Computed values

Formula, Space group, Case, Theory, Remark, Result
"amorphous multicomponent oxide with In, Ga and Zn cations in a mole ratio of 3:1:1", -, "In atom (bonded to 5 O at 2.10 to 2.26 Å), melt-quench model no. 7, without defects", LAK on r²SCAN geometries, "such values missed their lab check, which had only other elements; a learned potential made the glass", ¹¹⁵In NQCC (C_Q) -249 MHz
monoclinic HfO2, P21/c, "Mg on Hf's site next to S on O's site, charge -2, on the O site with 3 Hf at 2.04 to 2.14 Å, atom: Hf with 6 O at 2.04 to 2.27 Å and 1 S at 2.49 Å, 2.5 Å from the defect", r²SCAN ΔSCF, "such values missed their lab check, which had only other elements; the frozen core may make Hf's shifts 10 to 20% too large", binding-energy shift of the Hf 4f photoemission peak from its position in the defect-free material -0.64 eV; initial-state term of ΔEB(Hf 4f) (defective minus perfect crystal) -0.48 eV; final-state term of the Hf 4f CLS (referenced to the defect-free bulk) -0.16 eV
second transition state (TS2) on the pathway in which H2F3⁻ attacks Si(OH)F2-OSi(OH)3 (a cluster representing SiO2) in water and breaks its Si–O bond, -, "3 further explicit waters, etchant at 1 mol/L, associative path; at this point: H transfer", ωB97M-V/SMD//B3LYP-D4, -, Wiberg bond index (WBI) for the Si-O bond to the departing group 0.68; intrinsic atomic orbital partial charge on the central silicon atom 2.03 e; IAO charge on the leaving O -1.03 e
H-covered InN(0001), -, "reaction H* + H* → H2(g) (recombinative desorption) at two neighbouring top atoms (In-H and In-H), H on three top atoms in four, 1.30 nm² cell", HSE06-D3(BJ)//r²SCAN+rVV10, not checked against measurements, reaction energy with products at infinite separation 0.94 eV
"Si(100)-(2×1), with one NH2 and one H on each dimer, and every NH2 on the same side of the row", -, "Ga atom (bonded to 3 C, and to N of the surface) of intact adsorbed GaEt3, coverage 0.85 per nm²", r²SCAN on r²SCAN+rVV10 geometries, -, "Bader charge on Ga in the ground state 1.27 e; Bader charge on Ga in the core-hole state, including the charge of the hole 1.52 e; ΔN_Bader of the adsorbate (core-hole state minus ground state, overestimates charge transfer) 0.16"
"single Al adatom at an Zn-substituted B-type step of Al(111), with every second edge atom replaced by Zn", -, -, RPBE, "the same calculation in r2SCAN+rVV10 missed its lab check on metal adatoms; the adatom is metastable, as it's lower once it enters or rearranges the surface; the added element's arrangement is assumed", "adsorption energy at the base of the step, with respect to an isolated atom (negative means binding) -2.837 eV"
amorphous Ta2O5 surface with OH at an areal density of 4.7 nm⁻², -, "surface O atom (bonded to Ta, and to Zr of the adsorbate; 1.0 Å below the adsorbate-free surface's top heavy atom) beside the adsorbed product of the step O-Zr(C5H5)(NMe2)2* + H2O → O-Zr(C5H5)(NMe2)(OH)* + HNMe2 (earlier: ZrCp(NMe2)3 binds at O-H and loses NMe2 as HNMe2), adsorbate coverage of 0.79 per nm²", PBEsol ΔSCF on r²SCAN+rVV10 geometries, "its lab check passed, but had no case like this; one small patch, and a learned potential made the glass; the surface is metastable, as it has a lower form; the product may have lower forms", "O 1s BE (vs. E_vac of the adsorbate-free surface, one-point calibration to experiment) 534.76 eV; O 1s binding energy shift relative to the substrate peak -0.58 eV"
SiO2 on the polar faces of GaN, -, O atom (bonded to 4 Ga at 1.97 to 2.19 Å; 0.2 Å from the defect's centre; 1.4 Å into the GaN from the interface at the Ga face (0001) of GaN) at an N vacancy (charge 0; spin moment 1 μB; 1.3 Å into the GaN from the interface at the Ga face (0001) of GaN) in a stack, r²SCAN ΔSCF on HSE06 geometries, atoms' shifts narrowly missed their lab check; one small model of the interface; the mean of any spin-split line; atoms move off their sites; includes this model's interface dipole, ΔBE(O 1s) vs. the interior mean of defect-free amorphous SiO2 -0.24 eV
polar orthorhombic (Pca21) Hf0.5Zr0.5O2 with Ti on 12.5% of the cation sites, -, "(001) epitaxial film, -2% biaxial strain, alloy modeled by one Hf14Zr14Ti4O64 SQS, polarization reversal of 32 formula units along the lowest path found without constraints", DFT (r2SCAN), not checked against measurements; the path passes a structure below both polar states, switching barrier Eb 23.4 meV per formula unit
Ga7AlAs8, F-43m, "Cu_Ga, chemically ordered alloy, 4a site, 4 As neighbors, mean bond length 2.46 Å, elemental reservoirs", rev-vdW-DF2 with HSE06 band edges, not checked against measurements, formation energy (EF = Eg/2) 1.39 eV; most stable charge state with the Fermi level at midgap -2 e
β-Si3N4(0001) with 6.0 NH2 and 6.0 NH per nm², -, "etch step (*N)2(*NH)TiF + HCl(g) → (*N)2TiClF···*NH2 (HCl adding across the Ti-N back bond (to *NH); Ti in place of the reacting Si atom), 1.50 nm² cell", r²SCAN+rVV10, -, "E_HOMO − E_vac of the slab before reaction -4.51 eV; position of the slab's lowest empty level prior to reaction, with the vacuum level set to zero -1.59 eV; vacuum-aligned highest occupied level of the product slab, free of gaseous products -5.09 eV; lowest unoccupied eigenvalue of the reacted slab, referenced to the vacuum level, with no gas-phase products present -2.70 eV"
gaseous Ir(NH2)F5, -, -, PW6B95-D3(BJ)//ωB97X-D3(BJ), "the doublet is spin-contaminated, so the true gap may be twice this; strong spin-orbit coupling is left out", "quartet-to-doublet spin-state energy difference, E_doublet − E_quartet 12.1 kJ/mol"